Calculated properties

We ran LAK on r2SCAN geometries on an O atom (bonded to 2 In and 2 Zn; 2.84 Å from the defect) at interstitial H (charge -1; as H on metal; nearest metals In at 1.9 Å, In at 2.2 Å, Ga at 2.8 Å, Zn at 2.9 Å and In at 2.9 Å) in amorphous mixed oxide of indium, gallium and zinc in the atomic proportions 3:1:1 (remark: such values missed their lab check; a learned potential made the glass; usually not the lowest form at this charge) and found that its ¹⁷O C_Q is -1.49 MHz.

We ran LAK on r2SCAN geometries on an O atom (bonded to 3 In and 1 Zn at 1.98 to 2.33 Å) in amorphous oxide of In and Zn in the atomic ratio 2:1 (quenched structure 5, no defects) (remark: such values missed their lab check; a learned potential made the glass; the sign means little, as η is near 1) and found that its ¹⁷O C_Q is -2.90 MHz.

When an O atom (bonded to 1 Ga and 2 Zn; 2.97 Å from the defect) at an O vacancy holding one H (charge -1; as H on metal; the missing O was bonded to 2 Ga and 1 Zn; nearest metals Ga at 1.4 Å, Ga at 2.0 Å, Zn at 2.0 Å, Ga at 3.3 Å and Ga at 3.5 Å) in amorphous oxide of Ga and Zn in the atomic ratio 1:1 is calculated with r²SCAN (remark: such values missed their lab check; a learned potential made the glass; metals trap two of the electrons; includes a lasting rearrangement of the glass), the ¹⁷O C_Q is -3.91 MHz and the EFG asymmetry parameter η is 0.63.

When an O atom (bonded to 2 In and 1 Ga; to 1 In and 2 Ga without the defect; 2.04 Å from the defect) at an O vacancy (charge +2; the missing O was bonded to 4 In; nearest metals In at 2.0 Å, In at 2.3 Å, In at 2.3 Å, In at 2.4 Å and Ga at 3.8 Å) in amorphous mixed oxide of indium, gallium and zinc in the atomic proportions 2:3:1 is calculated with HSE06 on r2SCAN geometries (remark: such values missed their lab check; a learned potential made the glass; includes a lasting rearrangement of the glass), the ¹⁷O C_Q is 4.57 MHz.

We ran r²SCAN on an O atom (bonded to 1 In and 2 Ga; 3.68 Å from the defect) at an O vacancy (charge 0; the missing O was bonded to 1 In and 2 Ga; nearest metals In at 1.7 Å, Ga at 1.8 Å, Ga at 2.6 Å, Ga at 3.1 Å and In at 3.8 Å) in amorphous mixed oxide of indium, gallium and zinc in the atomic proportions 3:2:1 (remark: such values missed their lab check; a learned potential made the glass) and found that its ¹⁷O C_Q is 5.16 MHz and its EFG asymmetry parameter η is 0.31.

When an O atom (bonded to 1 In and 2 Ga; 3.10 Å from the defect) (the higher in coupling of 2 such) at an O vacancy (charge 0; the missing O was bonded to 2 In and 1 Ga; nearest metals Ga at 1.4 Å, In at 2.1 Å, In at 2.5 Å, Ga at 2.9 Å and Ga at 3.3 Å) in amorphous In-Ga oxide (In:Ga = 1:2) is calculated with LAK on r2SCAN geometries (remark: such values missed their lab check; a learned potential made the glass), the ¹⁷O C_Q is 3.95 MHz.

We ran LAK on r2SCAN geometries on an O atom (bonded to 1 In and 2 Ga; 2.89 Å from the defect) at an O vacancy holding two H (charge +2; as one H on metal and a hydroxyl; the missing O was bonded to 1 In, 1 Ga and 1 Zn; nearest metals Ga at 2.0 Å, In at 2.2 Å, Zn at 2.2 Å, Ga at 3.2 Å and Ga at 3.8 Å) in amorphous mixed oxide of indium, gallium and zinc in the atomic proportions 1:4:1 (remark: such values missed their lab check; a learned potential made the glass) and found that its ¹⁷O C_Q is 3.76 MHz.

We ran r²SCAN on an O atom (bonded to 2 Ga and 1 Zn; 3.49 Å from the defect) at interstitial H (charge +1; as a hydroxyl; nearest metals Zn at 2.4 Å, Zn at 2.5 Å, Ga at 2.6 Å, Zn at 2.7 Å and Ga at 3.0 Å) in amorphous oxide of Ga and Zn in the atomic ratio 2:1 (remark: such values missed their lab check; a learned potential made the glass; includes a lasting rearrangement of the glass) and found that its ¹⁷O C_Q is 5.57 MHz and its EFG asymmetry parameter η is 0.60.

We ran HSE06 on r2SCAN geometries on an O atom (bonded to 1 Ga and 2 Zn; 3.28 Å from the defect) at an O vacancy holding one H (charge -1; as H on metal; the missing O was bonded to 3 Ga; nearest metals Ga at 1.5 Å, Ga at 1.9 Å, Ga at 2.0 Å, Zn at 2.5 Å and Zn at 3.4 Å) in amorphous oxide of Ga and Zn in the atomic ratio 1:2 (remark: such values missed their lab check; a learned potential made the glass; it may ionize in a larger cell; metals trap two of the electrons, and in HSE06 such forms are almost never as stable as charge +1) and found that its ¹⁷O C_Q is 5.76 MHz.

When an O atom (bonded to 3 Ga at 1.85 to 1.91 Å) (the lower in coupling of 2 such) in amorphous oxide of Ga and Zn in the atomic ratio 5:1 (quenched structure 5, no defects) is calculated with LAK on r2SCAN geometries (remark: such values missed their lab check; a learned potential made the glass), the ¹⁷O C_Q is 5.31 MHz.

We ran HSE06 on r2SCAN geometries on an O atom (bonded to 4 In; to 3 In without the defect; 3.23 Å from the defect) at an O vacancy with one H 4.1 Å away (charge -1; as H on metal; the missing O was bonded to 1 In and 2 Ga; the metals nearest to the vacant site are In at 1.6 Å, In at 1.6 Å, In at 2.9 Å, In at 3.2 Å and Ga at 3.5 Å) in amorphous oxide of In and Ga in the atomic ratio 2:1 (remark: such values missed their lab check; a learned potential made the glass; metals trap two of the electrons, and in HSE06 such forms are almost never as stable as charge +1) and found that its ¹⁷O C_Q is 3.46 MHz.

When an O atom (bonded to 2 In and 2 Zn; 3.86 Å from the defect) at an O vacancy (charge 0; the missing O was bonded to 2 In and 2 Zn; nearest metals Zn at 1.7 Å, In at 2.1 Å, In at 2.1 Å, Zn at 2.7 Å and Zn at 3.3 Å) in amorphous oxide of In and Zn in the atomic ratio 1:2 is calculated with r²SCAN (remark: such values missed their lab check; a learned potential made the glass; it may ionize in a larger cell), the ¹⁷O C_Q is 1.51 MHz and the EFG asymmetry parameter η is 0.52.

We ran r²SCAN on an O atom (bonded to 3 In and 1 Ga; 3.94 Å from the defect) at interstitial H (charge +1; as a hydroxyl; nearest metals Ga at 2.3 Å, Ga at 2.5 Å, In at 2.7 Å, In at 2.8 Å and Ga at 3.3 Å) in amorphous oxide of In and Ga in the atomic ratio 1:1 (remark: such values missed their lab check; a learned potential made the glass; includes a lasting rearrangement of the glass) and found that its ¹⁷O C_Q is 1.29 MHz and its EFG asymmetry parameter η is 0.26.

When an O atom (bonded to 2 In and 2 Zn at 2.03 to 2.32 Å) in amorphous mixed oxide of indium, gallium and zinc in the atomic proportions 5:1:3 (quenched structure 5, no defects) is calculated with r2SCAN with semicore states (remark: such values missed their lab check; a learned potential made the glass), the ¹⁷O C_Q is 4.33 MHz.

We ran LAK on r2SCAN geometries on an O atom (bonded to 2 In and 1 Zn; to 2 In and 2 Zn without the defect; 2.77 Å from the defect) at an O vacancy (charge +2; the missing O was bonded to 3 In and 1 Zn; nearest metals In at 2.3 Å, In at 2.3 Å, In at 2.4 Å, Zn at 2.8 Å and Zn at 3.3 Å) in amorphous mixed oxide of indium, gallium and zinc in the atomic proportions 2:1:3 (remark: such values missed their lab check; a learned potential made the glass) and found that its ¹⁷O C_Q is 4.67 MHz.

When an O atom (bonded to 2 In and 2 Ga; 3.31 Å from the defect) at an O vacancy holding one H (charge -1; as H on metal; the missing O was bonded to 1 In and 2 Ga; nearest metals Ga at 1.6 Å, In at 1.7 Å, Ga at 2.2 Å, Ga at 3.3 Å and In at 3.4 Å) in amorphous oxide of In and Ga in the atomic ratio 1:5 is calculated with r²SCAN (remark: such values missed their lab check; a learned potential made the glass; metals trap two of the electrons, and in HSE06 such forms are almost never as stable as charge +1; includes a lasting rearrangement of the glass), the ¹⁷O C_Q is 1.69 MHz and the EFG asymmetry parameter η is 0.69.